Si dangling bond (backed by two O and one Ge) with added OH near the interface of SiO2 on Ge(001), z = 1.1 Å into amorphous SiO2, with z = 0 at interface 2
functional: r²SCAN
remark: one site in one model; the site was built around H, so may be tight; a lower structure may be missing; not checked against measurements
binding energy (positive if bound) relative to a free OH radical (Fermi level at the VBM of Ge): 4.59 eV
binding energy (positive if bound) relative to a free OH radical (Fermi level at mid-gap of Ge): 4.72 eV
binding energy (positive if bound) relative to a free OH radical (Fermi level at the CBM of Ge): 4.86 eV